According to PET-MAD-S 1.6 (machine-learned potential), bismuth substituting for germanium (9-fold site) in Ca5Ge3H [Fmmm] (1 in 12) has a ΔE_sub of -0.53 eV.